Neutral V_Rh in La2P2PtRh [P3m1] (54-atom supercell, elemental reference states) was studied in r²SCAN+SOC (remark: doubtful: it includes the strain energy of another functional's geometry), where its formation energy equals 1.0 eV. Neutral V_P in AgO7P2Sc [C2] (33-atom supercell, elemental reference states) was studied in DFT (PBEsol), where its formation energy equals 11.4 eV. Neutral Cu_i in Cu10MgSr [Pmmm] (24-atom supercell, elemental reference states) was studied in DFT-LDA (remark: doubtful: it includes the strain energy of another functional's geometry), where its formation energy equals 0.0 eV. Within HSE06 hybrid DFT, a neutral Sb vacancy (5-fold site) in Sr2YRh4Sb3 [P-4m2] (30-atom cell, from the pure elements) (remark: doubtful: it includes the strain energy of another functional's geometry) is found to have a formation energy of 3.6 eV. Within DFT-LDA, neutral Mo_V in MoNb2V [Fm-3m] (32-atom supercell, elemental reference states) (remark: doubtful: it includes the strain energy of another functional's geometry) is found to have a formation energy of -0.5 eV. Within r²SCAN+D3(BJ)-ATM, neutral H_i in Au2Cs2S4Sn [Fddd] (36-atom supercell, elemental reference states) is found to have a formation energy of 1.1 eV. A neutral Y vacancy in YScSb2 [P-3m1] (36-atom cell, from the pure elements) was studied in r2SCAN meta-GGA, where its formation energy equals 4.7 eV. A neutral Sn vacancy in Sc3Ir2CoSn3 [P-62m] (27-atom cell, from the pure elements) was studied in r²SCAN+rVV10 (remark: doubtful: it includes the strain energy of another functional's geometry), where its formation energy equals 3.1 eV. A neutral In vacancy in Li2In2STe3 [C2] (32-atom cell, from the pure elements) was studied in r2SCAN meta-GGA, where its formation energy equals 3.6 eV. A neutral Mn vacancy in CaMn2Bi2 [P-3m1] (30-atom cell, from the pure elements) was studied in rMS-RPBEl (remark: doubtful: it includes the strain energy of another functional's geometry), where its formation energy equals 0.9 eV. Within r2SCAN meta-GGA, neutral O_i in AlAu3Ba4 [Pmm2] (32-atom supercell, elemental reference states) is found to have a formation energy of -5.1 eV. Within mBEEF, a neutral Mg vacancy in MgPd5Te [P4/mmm] (28-atom cell, from the pure elements) (remark: doubtful: it includes the strain energy of another functional's geometry) is found to have a formation energy of 3.6 eV. Neutral Pt_Si in PtSiTi [P6_3mc] (36-atom supercell, elemental reference states) was studied in HSE06 hybrid DFT (remark: doubtful: it includes the strain energy of another functional's geometry), where its formation energy equals 1.1 eV. Neutral Pt_i in BaIrO6Pt [P312] (27-atom supercell, elemental reference states) was studied in LAK (remark: doubtful: it includes the strain energy of another functional's geometry), where its formation energy equals 0.4 eV. Within SevenNet-0 (machine-learned potential), a neutral Mo vacancy in Mo3N2 [C2/c] (30-atom cell, Mo-rich) (remark: doubtful: it relaxed to a cell whose proportions differ from the given one's by over 8%) is found to have a formation energy of 0.3 eV. Neutral V_Pt (next to 1 Nb and 11 Pt) in NbPt8 [I4/mmm] (27-atom supercell, Pt-rich conditions) was studied in DFT (PBEsol), where its formation energy equals 1.7 eV. Neutral V_Nb in Ba3MnNb2O9 (barium manganese niobate) [P-3m1] (30-atom supercell, elemental reference states) was studied in r2SCAN meta-GGA (remark: doubtful), where its formation energy equals 8.9 eV. Neutral V_Ti (site 2 of 2) in Mo2SSe7Ti2 [P3m1] (36-atom supercell, elemental reference states) was studied in r²SCAN+D3(BJ) (remark: doubtful: the cells may differ in a second way, such as a distortion that only some of them made, so their differences needn't come from the stated change), where its formation energy equals 5.0 eV. Neutral V_In (site 4 of 5) in As3GaIn5P3 [Pm] (24-atom supercell, elemental reference states) was studied in PET-OMAD-S (machine-learned potential), where its formation energy equals 3.8 eV. Within r²SCAN+D3(BJ)-ATM, neutral V_Sc (site 3 of 5) in AlN7Sc5Y [Cm] (42-atom supercell, elemental reference states) is found to have a formation energy of 10.2 eV. Neutral V_Zn (next to 3 Au, 4 Cu, 1 Ni and 6 Zn) in AuCu2NiZn4 [R-3m] (32-atom supercell, elemental reference states) was studied in HSE06 hybrid DFT (remark: doubtful: it includes the strain energy of another functional's geometry), where its formation energy equals 1.0 eV. Neutral V_La (site 1 of 2) in BaLa5S8 [I-4] (28-atom supercell, elemental reference states) was studied in MS1 (remark: doubtful: it includes the strain energy of another functional's geometry), where its formation energy equals 3.9 eV. Within MACE-MPA-0 (machine-learned potential), neutral V_Mg (5-fold site) in Mg3MnN3 [Cmcm] (28-atom supercell, elemental reference states) is found to have a formation energy of 1.9 eV. Within HSE06 hybrid DFT, neutral Bi_Te (site 1 of 3) in BiSn4Te5 [R-3m] (30-atom supercell, elemental reference states) (remark: doubtful: it includes the strain energy of another functional's geometry) is found to have a formation energy of 0.4 eV.